- isolated system of one neutral fluorine atom and one neutral aluminum atom, pair energy minus the sum of the isolated-atom energies, lowest state found: scalar-relativistic PBE0 (remark: not checked against measurements) two-body interaction energy at 0.1 Å separation 8851.6 eV, two-body interaction energy at 0.125 Å separation 6214.9 eV, two-body interaction energy at 0.15 Å separation 4595.9 eV, two-body interaction energy at 0.2 Å separation 2774.5 eV, two-body interaction energy at 0.25 Å separation 1788.8 eV, two-body interaction energy at 0.3 Å separation 1190.4 eV
- MgO (magnesia) in Fm-3m, cubic, vanadium substitutional on Mg: DFT (r2SCAN) number of unpaired electrons (q = +3) 0.0, number of unpaired electrons (q = +2) 1, number of unpaired electrons (q = +1) 2, number of unpaired electrons (q = 0) 3, local magnetic moment on the V atom in charge state +2, within its PAW sphere 0.97 Bohr magnetons, local magnetic moment on the V atom in charge state +1, within its PAW sphere 1.83 Bohr magnetons